Computed values

sinoite (N$_{2}$OSi$_{2}$), Cu substituting for Si, charge -1, spin 1, about C1 symmetry, nucleus: Si with 1 O at 1.64 Å and 3 N at 1.69 to 1.74 Å, 3.08 Å from the atom with the most spin
functional: DFT-HSE06
Voronoi spin population of the atom: 0.010 electrons
s-orbital spin population in the atom's PAW sphere: 0.001 electrons
local p-channel spin population (PAW-sphere projection): 0.002 electrons
d-orbital spin population in the atom's PAW sphere: 0.004 electrons

gaseous Al(SiH3)3⁻, doublet, anion of: tris(silyl)aluminium
functional: ωB97X-D3(BJ)
Al–Si distance (center to ligand): 2.451 Å
angle between two Al–Si bonds: 111 deg

α-cristobalite SiO$_{2}$(101) surface with 2.4 trimethylsiloxy and 2.4 OH groups per nm², band of the antisymmetric Si-O stretch of O bonded to two Si (the higher in wavenumber of 2 such; one mode per cell), in-plane cell area of 1.6 nm²
functional: DFT-PBEsol
remark: one of several forms of this termination
mean internuclear distance r of the bonds taking part in the stretch: 1.632 Å

Ge(100)-(2×1), with one H on each dimer atom, etch step (*Ge)2(*GeH)GeH + HCl(g) → (*Ge)2(*GeH)GeCl + H2(g) (HCl replacing H), 1.28 nm² cell
functional: transition-state theory on r2SCAN+rVV10
remark: this method missed its lab check on barriers
log10 of the elementary-step rate per free surface site in s⁻¹ from the gas at p = 1 Torr and T = 25 °C: -12.1
log10 of the elementary-step rate per free surface site in s⁻¹ from the gas at p = 1 Torr and T = 250 °C: -5.2
log10 of the elementary-step rate per free surface site in s⁻¹ from the gas at p = 1 Torr and T = 600 °C: -1.4
log10 of the elementary-step rate constant in s⁻¹ from the adsorbed state at T = 25 °C: -6.0
log10 of the elementary-step rate constant in s⁻¹ from the adsorbed state at T = 250 °C: 2.0

M-phase (P21/c) Hf$_{0.5}$Zr$_{0.5}$O$_{2}$ (101) film with 3 layers of metal ions and vacuum on both sides, Hf planes alternating with Zr planes, no capping or adsorbates
functional: r2SCAN on r2SCAN+rVV10 geometries
remark: not checked against measurements; the film left that phase as it relaxed, and what it became depends on the search
surface excess energy per unit area relative to the parent crystal, averaged over both sides: 1.280 J m⁻²
ΔE$_{tot}$ w.r.t. the bulk P21/c phase: 1095.8 meV per cation
absolute difference in E$_{vac}$ between the top and bottom surfaces: 0.06 eV

reaction BOF⁺(g) → BF⁺(g) + O(g)
functional: ωB97M-V//ωB97X-D3(BJ)
remark: not checked against measurements
energy of dissociation at 0 K: 5.53 eV

AlHf (space group Cmcm, #63), vacancy-mediated Hf self-diffusion jump, d = 4.27 Å, Δ(x, y, z) = (0, 0, 1) in fractional coordinates
functional: r2SCAN + a wind-force scattering model
remark: this method missed its lab check; another atom leaves its site on the way; its sign is often wrong in transition metals
electron-wind parameter K = ρZ_wind for I ∥ jump vector, counted negative when the wind drives the atom along the electron flow: -400 μΩ-cm

gaseous (1,5-cyclooctadiene)dimethylplatinum (PtMe2(cod)), Pt atom (bonded to 6 C), isolated gas-phase molecule
functional: HSE06 ΔSCF on r2SCAN+rVV10 geometries
remark: its lab check passed, but lacked some of these elements; less sure for a transition metal in a compound
core-level Pt 4f7/2 binding-energy shift (relative to Pt bonded to 8 C in gaseous Pt(MeCp)Me3): -0.90 eV